{"compound": "Na3LiH8O4Cl4", "space_group": "No. 12", "method": "SevenNet-0 (machine-learned potential)", "shear modulus (Hill average) [GPa]": 10.45, "Young's modulus (Hill average) [GPa]": 26.68, "highest zone-centre vibration of the computed cell [cm⁻¹]": 3399, "energy of mixing from LiH2OCl and NaH2OCl in the Cmcm structure [meV/atom]": 2.373, "Poisson's ratio (Hill average)": 0.277, "longitudinal speed of sound in a polycrystal [km/s]": 4.392}
{"compound": "Si5C3", "space_group": "P-43m", "system": "neutral C interstitial, 32-atom cell, C-rich", "method": "AM05", "remark": "doubtful: it includes the strain energy of another functional's geometry", "formation energy [eV]": 2.2}
{"compound": "SnPb2SiCGe3", "space_group": "No. 38", "method": "GGA-PBEsol", "volume [Å³/atom]": 25}
{"compound": "GeSiO4", "space_group": "No. 65", "system": "(1 0 0) face, 6.1 Å film", "method": "r2SCAN+D3(BJ)-ATM", "ionization potential [eV]": 8.6}